Calculated properties

When a C atom (bonded to 4 C) of intact adsorbed dicobalt hexacarbonyl tert-butylacetylene on surface-fluorinated (-111)-oriented monoclinic HfO2 (fluorine areal density 18.3 nm⁻²) (adsorbed at an areal density of 0.76/nm²) is calculated with r²SCAN+rVV10 (remark: the surface is metastable, as it has a lower form; a bond of the surface opens), the C-C bond length (min) is 1.50 Å, the largest bond length d(C–C) is 1.54 Å and the height above the topmost non-hydrogen atom of the adsorbate-free surface is 4.4 Å.